{"compound": "gaseous MoCl(CO)2⁺", "system": "triplet, cation of: dicarbonylchloromolybdenum", "method": "B2GP-PLYP-D3(BJ)//ωB97X-D3(BJ)", "remark": "a ground state's spin is unsure", "electronic energy difference E(quintet) − E(triplet) [eV]": 0.24}
{"compound": "AlN(0001) with 75% of the surface Al atoms bearing NH2 and 25% bearing NH3", "system": "(benzene)(1,3-cyclohexadiene)ruthenium adsorbed, supercell area of 1.00 nm²", "method": "r²SCAN+rVV10", "remark": "the polar slab has an unscreened field", "smallest adsorbate–substrate H–H separation [angstrom]": 2.10, "sum of the Bader net atomic charges over the adsorbed molecule [e]": -0.01}
{"compound": "α-quartz SiO2", "space_group": "P3221", "system": "H in an interstitial position neighboring a Zr-for-Si substitution (H_i–Zr_Si), charge 0, spin 1/2, about C1 symmetry, nucleus: Si with 4 O at 1.61 to 1.67 Å, 3.14 Å from the atom with the most spin", "method": "HSE06 hybrid DFT", "remark": "this charge is never the stable one; the isotropic part lacks core polarization", "isotropic hyperfine constant a(²⁹Si) [MHz]": -11.6, "anisotropic HF interaction constant b for ²⁹Si (defined by A∥ = a + 2b) [MHz]": -4.39}
{"compound": "a-TiO2 slab with 4.1 surface OH per nm²", "system": "reaction [C2H5O]* + MoCl5 → Cl* + [C2H5O]MoCl4 at a full inhibitor layer of ethanol (bound by EtOH + OH* → C2H5O* + H2O; 4.1 per nm²), less one molecule per cell,, supercell area of 1.46 nm²", "method": "optB88-vdW//r²SCAN+rVV10", "remark": "not checked against measurements; one patch of a glass that a learned potential made", "overall energy change of reaction from isolated reactants to isolated products [eV]": -0.36}
{"compound": "bare Cu(111)", "system": "reaction HfCp(NMe2)3 → C11H22HfN3* + H* (by C-H scission; HfCp(NMe2)3 = (cyclopentadienyl)tris(dimethylamido)hafnium) at a full inhibitor layer of pyridine (bound by pyridine → C5H4N* + ½ H2; 4.7 per nm²), 1.48 nm² cell", "method": "r²SCAN+rVV10", "remark": "not checked against measurements; the inhibitors move aside, over an unknown barrier", "ETS − E(separated reactants) [eV]": 2.04, "activation barrier relative to the adsorbed state [eV]": 2.69, "ΔE‡ shift of the TS level by the inhibitor (inhibited − uninhibited, best site on each) [eV]": 2.68}
{"compound": "adsorbed MoO2Cl2 on the NH-terminated TiN(111) surface, with NH groups occupying all of the next N positions", "system": "molecular adsorption, coverage 1.08 nm⁻²", "method": "vdW-DF2", "remark": "not checked against measurements; an idealized termination", "ΔE_ads (negative means binding) [eV]": -1.05}
{"compound": "gas-phase reaction BH2(SMe) → BH + MeSH", "method": "CCSD(T)//PBE0-D3(BJ)", "remark": "not checked against measurements", "enthalpy change of the reaction at 298 K [kJ mol⁻¹]": 433.7}
{"compound": "elementary step AlH2Cl* + * → AlHCl* + H* on Ir(111)", "method": "r²SCAN+rVV10//rev-vdW-DF2", "remark": "this method puts whole depositions too far uphill; a bond is so stretched that an adsorbate may be little more than its pieces", "ΔEr (each adsorbed species calculated separately) [eV]": 0.09}
{"compound": "the first transition state in the aqueous cleavage of the Si-O bond of Si(OH)3-OSiF3 (a cluster model of SiO2) by acid hydrolysis with H3O⁺", "system": "3 further explicit waters, etchant at 1 mol/L, associative path; at this point: Si-O forms", "method": "ωB97M-V/SMD//B3LYP-D4", "Wiberg bond index (WBI) for the Si-O bond to the departing group": 0.61, "IAO partial charge of the central Si [e]": 1.93, "net atomic charge of the leaving O from IAO population analysis [e]": -1.02, "Wiberg index for the partially formed Si-O bond": 0.19}
{"compound": "oxidative addition reaction Rh(CH2CHCH2)(CO) + NH3 → RhH(CH2CHCH2)(NH2)(CO) in the gas phase", "method": "CCSD(T)//ωB97X-D3(BJ)", "remark": "the same calculation in ωB97M-V missed its lab check on activation energies; its basis overbinds saddles with such heavy atoms, so the barrier is probably too low", "activation enthalpy ΔH‡ at 298 K for the singlet pathway from isolated reactants [kJ mol⁻¹]": 16.5}
{"compound": "dimerized Si(100)-(2×1) surface saturated with one Cl atom per dimer atom", "system": "HfCl4 adsorbed, in-plane cell area 1.18 nm², pressure of the gas 10 Pa", "method": "transition-state theory on optB88-vdW//r²SCAN+rVV10", "remark": "not checked against measurements", "log10(equilibrium coverage) of the molecularly adsorbed species at 250 °C, as a fraction of sites and with reactions neglected": -8.8}
{"compound": "monoclinic P21/c HfO2 with 6.25% cation-site Nd doping and 1.56% of O sites vacant for charge compensation", "system": "cell and ions relaxed to zero stress, single Hf30Nd2O63 SQS cell", "method": "DFT (PBEsol)", "remark": "not checked against measurements", "energy relative to the polar o-phase (Pca2_1) [meV per formula unit]": -37.8}
{"compound": "the product complex of the gas-phase reaction HfCpCl3 + Si(OSiH3)3 → HfCpCl2 + SiCl(OSiH3)3", "system": "doublet; second reactant: a molecular model of an E′ centre, which is a threefold Si with an unpaired electron; surface modeled: silica", "method": "PBE0-D3(BJ)//ωB97X-D3(BJ)", "remark": "not checked against measurements; strong spin-orbit coupling is left out", "H(298 K) − ΣH(free reactants, 298 K) [kJ mol⁻¹]": -52.9}
{"compound": "Si-N cleavage reaction in the SiN_x wet etch by aqueous H3PO4 (model cluster Si(OH)3-NH2)", "system": "1 M etchant, 4 more waters treated explicitly, associative channel", "method": "PBE0-D3(BJ)/SMD//B3LYP-D4", "remark": "this method missed its lab check; ωB97M-V's Si-N barriers are far below those from measured etch rates", "ΔG‡(25 °C, largest rise from reactants or any earlier minimum) [kJ mol⁻¹]": 23.6, "per-bond log10 TST rate (rate in s⁻¹) for 1 M etchant at T = 25 °C": 8.7}
{"compound": "baddeleyite-type HfO2", "system": "missing O atom neighboring a C-for-O substitution (V_O–C_O), charge +1, spin 1/2, on the O site with 4 Hf at a mean 2.20 Å and the O site with 3 Hf at a mean 2.08 Å, about C1 symmetry, nucleus: C with 4 Hf at 2.12 to 2.37 Å, part of the defect and with the most spin", "method": "HSE06 hybrid DFT", "remark": "this charge is never the stable one", "isotropic HFCC for ¹³C [MHz]": 29.4, "anisotropic ¹³C HFC A_aniso (A∥ = A_iso + 2A_aniso) [MHz]": 58.3, "spin density integrated over the atom's Voronoi cell [electrons]": 0.689, "integrated s spin density inside the atomic PAW sphere [electrons]": 0.016, "net p-electron spin within the atom's projector augmented-wave sphere [electrons]": 0.339}
{"compound": "α-AlF3(01-12) at its sixfold site", "system": "ligand transfer F* + GeCl4 → Cl* + GeFCl3, which hands Cl to a top Al atom (originally bonded to 6 F), 1.92 nm² cell", "method": "ωB97M-V//r²SCAN+rVV10", "remark": "r2SCAN+rVV10 missed its lab check on barriers; a lower path may exist; the barrier may be largely the molecule's release from another site; the saddle may be that of another motion", "Ea from the adsorbed state [eV]": 0.94, "transition-state energy vs. reactants at infinite separation [eV]": 0.23, "reverse activation barrier relative to the adsorbed products [eV]": 1.19, "overall activation barrier including product desorption (maximum energy increase from any state to a subsequent one) [eV]": 1.37}
{"compound": "In substituting for one Al atom in the outermost atomic layer of Al-terminated Al3Ti(110)", "method": "BEEF-vdW on rescaled rev-vdW-DF2 geometries", "remark": "the same calculation in rev-vdW-DF2 missed its lab check on pure metals", "E_form(In_Al) with respect to InH3(g) − 3/2 H2(g) and solid Al [eV]": -2.00, "segregation energy relative to the equivalent site 5.4 Å below the surface (negative if this site is favored) [eV]": -0.93}
{"compound": "Au", "space_group": "Fm-3m", "system": "freestanding 1.19 nm thick membrane with (111) surface orientation, made, number of atomic layers N = 5", "method": "RPBE on rescaled r²SCAN geometries", "g(EF), electronic density of states per atom at the Fermi level [states/(eV atom)]": 0.322}
{"compound": "diamond (C)", "system": "N substitutional (N_C), +1 charge state, excluding phonon scattering by free carriers", "method": "PBEsol (partly with r²SCAN force constants) + T-matrix and Boltzmann transport", "remark": "the same calculation in r2SCAN missed its lab check on dopants that give free carriers", "lattice thermal conductivity κL (300 K, 1e17 defects/cm³) [W/m·K]": 2310, "κ_lat(300 K) at a defect concentration of 1×10¹⁸ cm⁻³ [W/m·K]": 2310, "κph (T = 300 K, n_def = 1 × 10¹⁹ cm⁻³) [W/m·K]": 2240, "lattice thermal conductivity at 300 K for a defect concentration of 1 × 10²⁰ cm⁻³ [W/m·K]": 1880, "lattice thermal conductivity at 300 K for a defect concentration of 1 × 10²¹ cm⁻³ [W/m·K]": 1210}
{"compound": "Mo(110), with half a layer of O in threefold hollows (2×1)", "system": "N atom (in C2H6N; bonded to 2 C, and to 2 Mo of the surface) of reacted HfCp(NMe2)3 (split into C9H17HfN2 (on Mo and O) and C2H6N (on Mo)), coverage 0.89 per nm²", "method": "RPBE ΔSCF on r²SCAN+rVV10 geometries", "remark": "not checked against measurements; other products may be lower", "N 1s CLS (ref.: N bonded to 2 C and Hf in HfCp(NMe2)3 gas, WF of adsorbate-free surface added) [eV]": 0.65}
{"compound": "gas-phase reaction Ta(OMe)5 + H2O → Ta(OH)(OMe)4 + MeOH", "method": "ωB97M(2)//PBE0-D3(BJ)", "remark": "not checked against measurements; the saddle lies below the separated products; the reactants first form a complex; the barrier from the reactants' complex may be much higher", "enthalpy of activation, ΔH‡, at T = 298 K for a single step, with separated reactants as the zero of enthalpy [kJ mol⁻¹]": -20.6}
{"compound": "In-Ga-Zn oxide (amorphous, 1:1:4 metal atomic ratio)", "system": "O atom (bonded to 1 In and 3 Zn; 3.04 Å from the defect) at an O vacancy holding one H (charge -1; as H on metal; the missing O was bonded to 4 Zn; nearest metals Zn at 1.1 Å, Zn at 1.6 Å, Zn at 2.2 Å, Zn at 3.2 Å and Zn at 3.3 Å)", "method": "HSE06 on r²SCAN geometries", "remark": "such values missed their lab check; a learned potential made the glass; metals trap two of the electrons, and in HSE06 such forms are almost never as stable as charge +1; includes a lasting rearrangement of the glass", "C_Q (e²qQ/h) of ¹⁷O [MHz]": 2.66}
{"compound": "Ge(100)-(2×1) with the dangling bond of each dimer atom saturated by H", "system": "band of the rock of CH3 bonded to C (the 2nd highest in wavenumber of 4 such; 3 modes per cell) at the reacting site after the step Ge-H* + Hf(NEtMe)4 → Ge-Hf(NEtMe)3* + HNEtMe, simulation cell of 1.3 nm²", "method": "DFT (PBEsol)", "remark": "not checked against measurements; the product may have lower forms", "IR band intensity per simulation cell (electric field along the surface normal) [km/mol]": 6.6}
{"compound": "V adatom on a free-standing 1H-WSe2 monolayer containing a single top-layer Se vacancy", "system": "adsorption site on approach from below", "method": "r²SCAN+rVV10", "remark": "this method missed its lab check", "out-of-plane position relative to the sheet centre plane [angstrom]": -3.12}